First-principles data

bare (110) face of tungsten, Mo(C6H6)2 adsorbed on a full inhibitor layer of butanethiol (bound by BuSH → C4H9S* + ½ H2; 6.1 per nm²), less one molecule per cell,, 1.48 nm² supercell | rev-vdW-DF2//r²SCAN+rVV10 (remark: not checked against measurements; a structure isn't fully relaxed; the reference layer relaxed to a lower form) | E_ads of the molecule (negative = bound): -0.41 eV
hydrogen-passivated Si0.5Ge0.5(100)-(2×1) surface with a single H on every dimer atom, reaction Ge-H* + RuCp2 → Ge-Ru(C5H5)* + CpH (RuCp2 = bis(cyclopentadienyl)ruthenium), supercell area 1.22 nm², p_gas = 10 Pa | transition-state theory on optB88-vdW//r²SCAN+rVV10 (remark: r2SCAN+rVV10 missed its lab check on sticking probabilities; one random arrangement of the alloy; with estimated vibrations) | log10 of the net rate per site in s⁻¹ at 150 °C, ignoring competing reactions: -16.5 | log10 of the net rate per site in s⁻¹ at 250 °C, ignoring competing reactions: -12.4 | log10 of the net rate per site in s⁻¹ at 350 °C, ignoring competing reactions: -9.7 | log10 of the net rate per site in s⁻¹ at 450 °C, ignoring competing reactions: -7.7
bare amorphous Al2O3, reaction RuCp2 → Ru(C5H5)* + C5H5* (RuCp2 = bis(cyclopentadienyl)ruthenium), 1.11 nm² cell | optB88-vdW//r²SCAN+rVV10 (remark: r2SCAN+rVV10 missed its lab check on barriers; a lower path may exist; includes a rearrangement of the surface; one patch of a glass that a learned potential made) | ΔE‡ (from the adsorbed state): 2.53 eV
bare (10-10) face of ruthenium, reaction Ru(EtCp)2 → C14H17Ru* + H* (by C-H scission; Ru(EtCp)2 = bis(ethylcyclopentadienyl)ruthenium) at a full inhibitor layer of (dimethylamino)trimethylsilane (bound by SiMe3(NMe2) → SiC5H14N* + ½ H2; 2.2 per nm²), less one molecule per cell,, 0.92 nm² supercell | rev-vdW-DF2//r²SCAN+rVV10 (remark: not checked against measurements; its electronic state is in doubt; r2SCAN+rVV10's magnetism here may be an artefact) | transition-state energy referenced to the reactants at infinite separation: -0.40 eV | transition-state destabilization by the inhibitor (positive if raised), inhibited minus uninhibited surface at their respective best sites: 2.87 eV | reaction energy to the adsorbed products, relative to the separated reactants: -1.38 eV
H-passivated Ge(100)-2×1 with each dimer atom bonded to one H, reaction Ge-H* + Si2H6 → Ge-SiH3* + SiH4, supercell area 1.28 nm², p_gas = 10 Pa | transition-state theory on optB88-vdW//r²SCAN+rVV10 (remark: r2SCAN+rVV10 missed its lab check on sticking probabilities; other bonds change too; with estimated vibrations) | common logarithm of the forward reaction rate coefficient (per second, from the adsorbed state) at 250 °C: -4.0
amorphous WO3 with 4.1 OH per nm² (a model of tungsten's native oxide), carrying the product of MoF6 → MoF5* + F*, reaction MoF5* + H2 → MoHF4* + HF, 1.46 nm² supercell | r²SCAN+rVV10 (remark: an unconfirmed saddle; one patch of a glass that a learned potential made; the precursor's own reaction is doubtful) | lower bound on the imaginary frequency of the transition state: 904 1/cm | zero-point correction to the TS energy referenced to the separated reactants: 0.14 eV
bare Cu(111) versus hydroxylated rutile SnO2(110), with 4.7 terminal OH and 4.7 bridging OH per nm², initial uptake of HfCl4 with no inhibitor, precursor at 10 Pa | transition-state theory on rev-vdW-DF2//r²SCAN+rVV10 (no better than guessing on published processes) (remark: this method missed its lab check on sticking probabilities; first steps on ideal surfaces, not a film's selectivity; the limits are for a further step that takes 1 s or no time; this approach missed its lab check on selectivity; uptake on SnO2 may be too high) | lower bound on the uptake rate on Cu(111) relative to that on SnO2 at 150 °C, as log10: -8.8 | lower bound on the uptake rate on Cu(111) relative to that on SnO2 at 250 °C, as log10: -10.2 | lower bound on the uptake rate on Cu(111) relative to that on SnO2 at 350 °C, as log10: -11.0 | log10(uptake rate on Cu(111) / uptake rate on SnO2) at 150 °C, upper limit: 0.0 | log10(uptake rate on Cu(111) / uptake rate on SnO2) at 250 °C, upper limit: 0.0 | log10(uptake rate on Cu(111) / uptake rate on SnO2) at 350 °C, upper limit: 0.0
amorphous MoO3 with an OH density of 4.1 nm⁻², as a model of native Mo oxide, H2O adsorbed on a full inhibitor layer of butylphosphonic acid (bound by BuPO3H2 + OH* → PC4H10O3* + H2O; 3.4 per nm²), 1.46 nm² supercell | HSE06-D3(BJ)//r²SCAN+rVV10 (remark: r2SCAN+rVV10 missed its lab check on layers' densities and losses; one patch of a glass that a learned potential made) | E_ads of the molecule (negative = bound): -0.42 eV
bare (111) face of copper, reaction [C2HN3]H* + RuO4 → [C2HN3]ORuO2(OH)* at a full inhibitor layer of 1,2,4-triazole (bound by triazole → C2H2N3* + ½ H2; 5.4 per nm²), supercell area 1.48 nm², p_gas = 10 Pa | transition-state theory on r²SCAN+rVV10 (remark: not checked against measurements; from a constrained structure, not a true saddle; with estimated vibrations) | log₁₀ of the Arrhenius prefactor for the surface reaction starting from the adsorbed state, in s⁻¹, at 250 °C: 11.6 | common logarithm of the forward reaction rate coefficient (per second, from the adsorbed state) at 250 °C: 0.0
wurtzite CoO(0001) with 5.7 bridging OH per nm² (a model of cobalt's native oxide), carrying the product of O-H* + RuCpEt(CO)2 → O-RuEt(CO)2* + CpH, H2 adsorbed, 1.40 nm² supercell | HSE06-D3(BJ)//r²SCAN+rVV10 (remark: not checked against measurements) | E_ads of the molecule (negative = bound): -0.14 eV
methylated amorphous SiO2 with 2.8 × 10¹⁴ Si-CH3/cm² and 1.4 × 10¹⁴ OH/cm² (SiOCH model), reaction O-H* + Co(iPr-amd)2 → O-Co(iPr-amd)* + HiPr-amd (Co(iPr-amd)2 = bis(N,N'-diisopropylacetamidinato)cobalt) at a full inhibitor layer of (dimethylamino)trimethylsilane (bound by SiMe3(NMe2) + H* → SiC3H9* + C2H7N; 0.7 per nm²), 1.45 nm² supercell | r²SCAN+rVV10 (remark: not checked against measurements; its electronic state is in doubt; one patch of a glass that a learned potential made; the slab may have a lower form) | reaction energy to the adsorbed products, relative to the separated reactants: -0.65 eV
bare TiN(100), dicobalt hexacarbonyl tert-butylacetylene adsorbed, 1.16 nm² cell | RPBE//r²SCAN+rVV10 (remark: not checked against measurements; the adsorbed molecule has a nearly broken bond) | E_ads of the molecule (negative = bound): 0.54 eV